DFT results

With PBEsol+D3, we obtain for GeSSe (space group P3m1) (-1.5% uniaxial strain along [0001]) a V/N of 19.9 Å3/atom.